{"compound": "InTi4N3", "space_group": "P63/mmc", "method": "r²SCAN", "strain ε of the best symmetry-retaining coincidence lattice with ZnO(0001) [%]": 7.1, "area of the smallest interface cell matching the ZnO(0001) substrate to within 2% [Å²]": 145, "misfit strain for the best simple symmetry-preserving match to ZnO(0001) [%]": 7.1, "epitaxial strain on ZnO(0001) (best simple match) [%]": 7.1}
{"compound": "Y2Hf2N3", "space_group": "R-3m", "method": "r²SCAN", "strain ε of the best symmetry-retaining coincidence lattice with ZnO(0001) [%]": 3.2, "misfit strain for the best simple symmetry-preserving match to ZnO(0001) [%]": 3.2, "epitaxial strain on ZnO(0001) (best simple match) [%]": 3.2}
{"compound": "AlGaTa4C2", "space_group": "P-6m2", "method": "r²SCAN", "strain ε of the best symmetry-retaining coincidence lattice with ZnO(0001) [%]": 4.8, "area of the smallest interface cell matching the ZnO(0001) substrate to within 2% [Å²]": 109, "misfit strain for the best simple symmetry-preserving match to ZnO(0001) [%]": 4.8, "epitaxial strain on ZnO(0001) (best simple match) [%]": 4.8}